{"formula": "Ca2InSn", "sg": "P4/mmm, #123", "xc": "r2SCAN", "volume [Å³ per atom]": 27.7}
{"formula": "C15H10BrClO3S", "sg": "P-1, #2", "xc": "r2SCAN+rVV10", "volume [Å³ per atom]": 11.2}
{"formula": "Zr4Pd3Au", "sg": "Pm, #6", "xc": "r2SCAN", "volume [Å³ per atom]": 19.4}
{"formula": "Na2AcIrH8", "sg": "P-3m1, #164", "xc": "r2SCAN", "volume [Å³ per atom]": 11.5}
{"formula": "Li2TaNbOs2Si2", "sg": "P-4m2, #115", "xc": "r2SCAN", "volume [Å³ per atom]": 13.8}
{"formula": "La2Rh4Ge3As", "sg": "P-4m2", "xc": "r2SCAN", "volume [Å³ per atom]": 18.6}
{"formula": "ScHf2Ru3", "sg": "P-3m1", "xc": "r2SCAN", "volume [Å³ per atom]": 16.6}
{"formula": "Sr3Cu2Au4", "sg": "C2/m, #12", "xc": "r2SCAN", "volume [Å³ per atom]": 24.4}